DFT results

At the r2SCAN+rVV10 level, K3H2Cl (P-3m1, #164) shows a field gradient Vzz (H) of -0.013 ×10²¹ V/m², a field gradient's asymmetry (H) of 0.00, a quadrupole coupling size (H) of 0.0009 MHz, a highest NQR line (H) of 0.0007 MHz, a field gradient Vzz (Cl) of 1.38 ×10²¹ V/m² and a field gradient's asymmetry (Cl) of 0.00.
According to r2SCAN shifted to the HSE06 gap with spin–orbit coupling, ThAgTlCl6 (P-31c, #163) has a refractive index at 589 nm (across c) of 1.83 and a refractive index at 589 nm (along c) of 1.82.
According to r2SCAN+rVV10, In2ZnTe2S2 (P1, #1) has an elastic constant (C45) of 0.1 GPa, an elastic constant (C46) of 0.1 GPa and an elastic constant (C56) of -1.0 GPa.
According to r²SCAN, Cd3AmP3 (P6_3/mmc, #194) has a net moment of 0.00 μB/atom.
According to r²SCAN, ZnAg2La3 (P4/mmm, #123) has a bulk modulus of 53 GPa.
According to r²SCAN, Zn2Au4CuCa (R-3m, #166) has an energy of formation of -0.35 eV/atom.
According to r²SCAN, Sn2CuSc6 (P-62m, #189) has a states at the Fermi level per eV per atom of its element (Sc 3d) of 0.77, a states at the Fermi level per eV per atom of its element (Cu 3d) of 0.072, a states at the Fermi level per eV per atom of its element (Sn 5s) of 0.005 and a states at the Fermi level per eV per atom of its element (Sn 5p) of 0.26.
At the r2SCAN+rVV10 level, C8H4FNO2 (P2_1/c, #14) shows a calculated band gap of 1.99 eV.
At the r2SCAN+rVV10 level, RuCs5O4F2 (Amm2, #38) shows a nearest neighbours (Ru–O) of 1.83 Å, a nearest neighbours (Cs–F) of 2.90 Å and a nearest neighbours (Cs–O) of 2.92 Å.
According to r²SCAN, ZnIrSc2 (Fm-3m, #225) has a states at the Fermi level per eV per atom of its element (Sc 3d) of 0.55, a states at the Fermi level per eV per atom of its element (Ir 5d) of 0.27 and a states at the Fermi level per eV per atom of its element (Zn 3d) of 0.015.
According to r2SCAN+rVV10 shifted to the HSE06 gap, LiK2CsCl4 (Cmcm, #63) has a refractive index at long wavelengths of 1.57, an electronic permittivity of 2.46, a refractive index at 589 nm of 1.58, a birefringence at long wavelengths of 0.006, a birefringence at 589 nm of 0.006 and a Abbe number of 51.
According to r²SCAN, ruthenium-99 Mössbauer spectra of RuMg3 (Pmmn, #59) has an isomer shift against Ru metal (Ru) of -0.44 mm/s, a quadrupole coupling (Ru) of -0.34 mm/s, a field gradient Vzz (Ru) of -4.33 ×10²¹ V/m² and a field gradient's asymmetry (Ru) of 0.32.